Calculated properties

1. PbCdSSe (space group P3m1): DFT-PBEsol (remark: doubtful) conduction-band effective mass 0.37 m₀
2. Zn5HgSTe5 (space group Cm): GLLB-SC conduction-band effective mass 0.12 m₀
3. In3AlPAs3 (space group R3m), -0.75% biaxial strain in the (0001) plane: PBE+D3(BJ) conduction-band effective mass 0.04 m₀
4. manganese(II) telluride (space group Cmc2_1), +1.5% uniaxial strain along [010]: DFT-PBEsol (remark: doubtful) conduction-band effective mass 1.02 m₀
5. strontium aluminum tantalate (space group P4/mmm), +1.5% biaxial strain in the (110) plane: DFT-PBEsol (remark: doubtful) conduction-band effective mass 0.40 m₀
6. PbMgSeTe (space group P3m1), at 3 GPa: DFT (LDA) conduction-band effective mass 0.34 m₀
7. Zr2TiGeO8 (space group Cm): DFT-r2SCAN conduction-band effective mass 1.59 m₀
8. In3Se2S (space group Cm): PBE+D3(BJ) conduction-band effective mass 0.09 m₀